| Compound | Symmetry | Method | E_mix (ref. Sc₂Te₃ and Sc₂Se₃, both Fddd) [meV/atom] |
|---|---|---|---|
| Sc8Te11Se | C2 | HSE06 | 5.666 |